Calculated properties

Task: estimate the r2SCAN meta-GGA result for Ir2Mo3Ni2W in Fmm2.
Answer: mean bond length at the W site for 12-fold coordination 2.704 Å